DFT results

According to r2SCAN+rVV10, the etch step (*Ge)2(*GeCl)SiCl + Cl(g) → (*Ge)(*GeCl)SiCl2 + *Ge• (Cl• breaking the Si-Ge back bond, from the Si side; Ge in place of three of the site's Si neighbours) on Si(100)-(2×1) slab fully Cl-capped at the dimers, one Cl per dimer atom (1.18 nm² cell) (remark: its electronic state is in doubt) has a length of the new Si-Cl bond in the product of 2.07 Å.